monoclinic In4Al2P5As (space group No. 6) (on the lattice of In4Ga2P5As) was studied in PBE, where its electron effective mass equals 0.08 mₑ. trigonal In3NPAs (space group No. 156) was studied in SevenNet-l3i5 (machine-learned potential), where its atomic volume equals 24 A^3/atom. Within MACE-MPA-0 (machine-learned potential), a nanosheet of PtZrSe4 is found to have a formation energy from the elements of -0.7 eV atom⁻¹. Within PBE, trigonal GaAlN2 (space group No. 156) is found to have a hole conductivity effective mass (directional harmonic mean) of 0.673 mₑ. tetragonal RbMg2AsSe (space group No. 119) (-0.5% biaxial strain in the (001) plane) was studied in PET-OMAD-S+D3(BJ) (machine-learned potential), where its softest optical mode frequency at q = 0 (negative if unstable) equals 23.62 1/cm. Lu4Se3S (space group Pm-3m) was studied in rev-vdW-DF2, where its formation energy from the elements equals -1.7 eV atom⁻¹. Within CHGNet 0.3.0 (machine-learned potential), CdMnTe2 (space group Pmmm) (+2.4% shear strain between [010] and [100]) is found to have an E_strain of 0.486 meV/atom and a τ of 0.246 GPa. Within optB86b-vdW, cubic In4PN3 (space group No. 215) is found to have a Voigt–Reuss–Hill shear modulus of 40.16 GPa, a polycrystalline Young's modulus (Hill) of 106.7 GPa, an elastic stiffness coefficient c11 of 137.0 GPa, an elastic stiffness coefficient c12 of 87.04 GPa, an elastic stiffness coefficient c44 of 55.23 GPa and a VRH Poisson's ratio of 0.329.